α-cristobalite SiO2(101) with 4.9 single silanols per nm², band of the antisymmetric C-H stretch of CH3 bonded to C (4 modes per cell) at the reacting site after the step O-H* + SiMe3(NEt2) → O-SiMe2(NEt2)* + CH4, 1.6 nm² cell
functional: r²SCAN+rVV10
remark: such values missed their lab check in r2SCAN+rVV10; the product may have lower forms
intensity-weighted harmonic frequency ΣI_iω_i/ΣI_i: 3101 cm^-1
anharmonic vibrational frequency in the Morse approximation: 2973 cm^-1
ω_harm (D in place of H): 2296 cm^-1